Computed values

crystal  system  functional  remark  base-10 logarithm of the zero-point-corrected forward rate in s⁻¹ at 125 °C  base-10 logarithm of the zero-point-corrected forward rate in s⁻¹ at 400 °C  log10 of the ZPE-corrected reverse rate constant in s⁻¹ at 125 °C  log10 of the ZPE-corrected reverse rate constant in s⁻¹ at 400 °C
a Si dangling bond (backed by three O) near the interface of SiO2 on the polar faces of 4H-SiC  4.6 Å into the amorphous SiO2 from interface 1, the Si face, (0001), of 4H-SiC against SiO2, total charge 0, reaction: Si-F + H2O → Si-OH + HF  r2SCAN + transition-state theory with a kT/h prefactor  one path at one site in one model; a higher saddle may be missing; not checked against measurements  -6.4  1.7  -1.4  4.6
trivalent silicon defect bonded to three oxygen atoms near the SiO₂/Si(001) interface in model 2  2.6 Å into the amorphous SiO2 from interface 1, total charge 0, reaction: Si-H + H′2 → Si-H′ + HH′  r2SCAN + transition-state theory with a kT/h prefactor  one path at one site in one model; the same calculation in HSE06 missed its lab check  -22.6  -7.9  -21.9  -7.5